Ni4TiGe3 (nickel titanium germanide) (No. 229); mBEEF; density of states within about 0.2 eV of the Fermi level: 0.711 states/eV per atom
Zn2GaAl2 (P2/m), on the lattice of Mg2GaAl2; PBEsol; density of states within about 0.2 eV of the Fermi level: 0.402 states/eV per atom; Drude plasma energy (mean over directions): 10.37 eV; resistivity times mean free path, ρλ (mean over directions): 6.525 10⁻¹⁶ Ω m²